Computed values

crystal; symmetry; functional; calculated smallest direct band-gap energy E_g,dir [eV]; calculated band gap with SOC [eV]; calculated lowest direct bandgap including spin-orbit interaction [eV]
RaCu2O2; I41/amd; DFT-HSE06; 2.60; 2.57; 2.57